Calculated properties

Task: estimate the DFT-PBEsol result for Nb4Mo3Pt in Pmmm, No. 47 (+1.5% (001) biaxial strain).
Answer: DOS within ~0.2 eV of EF 0.724 states/eV per atom, strain energy per atom 7.308 meV/atom and average in-plane stress (tensile positive) 4.712 GPa